Computed values

With HSE03, we obtain for AuClCsF2 in C2/m, monoclinic a calculated band-gap energy of 2.53 eV. Calculations on LuAu4Sn in P6/mmm with r2SCAN meta-GGA yield a calculated band-gap energy of 0.00 eV. Calculations on SnGe7Si4 in P1 with HSE06 hybrid DFT yield a calculated band-gap energy of 0.88 eV. With r2SCAN meta-GGA, we obtain for LaInCN2O2 in P3m1 a calculated band-gap energy of 2.70 eV.